monoclinic LiScN2O7 [C2] was studied in DFT-PBE (remark: doubtful), where its hole eff. mass (directional harmonic avg.) equals 2.788 m0.